crystal & symmetry & case & method & remark & result \\
\hline
TaSi$_2$ & P6$_2$22, #180 & diffusion of interstitial hydrogen & RPBE on rescaled r2SCAN geometries & not checked against measurements & 3D migration energy barrier E$_m$ without zero-point correction 0.51 eV; 3D diffusion barrier with r2SCAN zero-point correction 0.47 eV \\
IrO$_2$ & P4$_2$/mnm, #136 & diffusion of interstitial carbon, at the energy minimum C displaces one O atom and sits on its lattice site & RPBE on rescaled r2SCAN geometries & not checked against measurements & 3D migration energy barrier E$_m$ without zero-point correction 2.22 eV; 3D diffusion barrier with r2SCAN zero-point correction 2.19 eV \\
RhAl & Pm$\bar{3}$m, #221 & diffusion of interstitial bromine & PBEsol on rescaled r2SCAN geometries & not checked against measurements; the small cell strains the interstitial, raising its energy; the small cell strains the saddle, raising its energy & 3D migration energy barrier E$_m$ without zero-point correction 0.69 eV; 3D diffusion barrier with r2SCAN zero-point correction 0.68 eV \\
NiAl & Pm-3m & I migration by the interstitial mechanism, at rest I takes a site of Al and pushes that atom out & r2SCAN+rVV10 on rescaled r2SCAN geometries & not checked against measurements; the lowest interstitial has a host atom off its site, which may take a high barrier to reach; the small cell strains the interstitial, raising its energy; the small cell strains the saddle, raising its energy; reaching this path from the most stable site may cost more & 3D migration energy barrier E$_m$ without zero-point correction 0.70 eV; 3D diffusion barrier with r2SCAN zero-point correction 0.69 eV \\
TiC & Fm$\bar{3}$m, #225 & diffusion of interstitial helium, at the energy minimum He displaces one C atom and sits on its lattice site & PBEsol on rescaled r2SCAN geometries & not checked against measurements; reaching this path from the most stable site may cost more & 3D migration energy barrier E$_m$ without zero-point correction 1.40 eV; 3D diffusion barrier with r2SCAN zero-point correction 1.45 eV \\
Ni3Al & Pm-3m & I migration by the interstitial mechanism, at rest I takes a site of Al and pushes that atom out & r2SCAN+rVV10 on rescaled r2SCAN geometries & not checked against measurements; run without spin, though r2SCAN would give the crystal moments; the lowest interstitial has a host atom off its site, which may take a high barrier to reach; in the undisturbed crystal it would dissolve less, bind to vacancies much more strongly and perhaps move faster; the small cell strains the interstitial, raising its energy; the small cell strains the saddle, raising its energy; reaching this path from the most stable site may cost more & 3D migration energy barrier E$_m$ without zero-point correction 1.35 eV; 3D diffusion barrier with r2SCAN zero-point correction 1.34 eV \\
Ti$_5$Si$_3$ & P6$_3$/mcm, #193 & diffusion of interstitial helium & r2SCAN & not checked against measurements & 3D migration energy barrier E$_m$ without zero-point correction 2.46 eV; migration energy for three-dimensional diffusion including zero-point energy 2.48 eV \\
CoAl & Pm-3m & Ar migration by the interstitial mechanism & r2SCAN & not checked against measurements; run without spin, though r2SCAN would give the crystal moments; the small cell strains the interstitial, raising its energy; the small cell strains the saddle, raising its energy & 3D migration energy barrier E$_m$ without zero-point correction 0.27 eV; migration energy for three-dimensional diffusion including zero-point energy 0.25 eV \\
Nb & Im$\bar{3}$m, #229 & diffusion of interstitial boron & RPBE on rescaled r2SCAN geometries & the same calculation in r2SCAN missed its lab check on diffusivities & 3D migration energy barrier E$_m$ without zero-point correction 0.87 eV; 3D diffusion barrier with r2SCAN zero-point correction 0.83 eV \\
Ni$_2$Al$_3$ & P$\bar{3}$m1, #164 & diffusion of interstitial argon & RPBE on rescaled r2SCAN geometries & not checked against measurements; reaching this path from the most stable site may cost more & 3D migration energy barrier E$_m$ without zero-point correction 2.78 eV; 3D diffusion barrier with r2SCAN zero-point correction 2.77 eV \\
NbN & P$\bar{6}$m2, #187 & diffusion of interstitial chlorine, at the energy minimum Cl displaces one N atom and sits on its lattice site & r2SCAN+rVV10 on rescaled r2SCAN geometries & not checked against measurements; the small cell strains the interstitial, raising its energy; the small cell strains the saddle, raising its energy; a lower path may have been missed; reaching this path from the most stable site may cost more & 3D migration energy barrier E$_m$ without zero-point correction 4.16 eV; 3D diffusion barrier with r2SCAN zero-point correction 4.15 eV \\
Ti2AlC & P63/mmc & P migration by the interstitial mechanism & r2SCAN & not checked against measurements & 3D migration energy barrier E$_m$ without zero-point correction 5.66 eV; migration energy for three-dimensional diffusion including zero-point energy 5.65 eV \\